Simulation summary

a-InGaZnO₄ (cooling rate 3 K/ps), Ga atom (bonded to 4 O; 2.59 Å from the defect) at interstitial H (charge -1; as a hydroxyl; nearest metals Zn at 2.2 Å, In at 2.6 Å, Ga at 2.6 Å, In at 2.7 Å and In at 2.8 Å) / DFT (r2SCAN) (remark: not checked against measurements; a learned potential made the glass; metals trap two of the electrons, and in HSE06 such forms are almost never as stable as charge +1; includes a lasting rearrangement of the glass; without the cell's charged background, about 0.2 eV higher per unit of positive charge; with the core hole its sign may differ) / initial-state Ga 1s core-level binding energy shift relative to the Ga average in the defect-free film -0.44 eV / initial-state ΔBE(Ga 1s) vs. the same atom without the defect 0.00 eV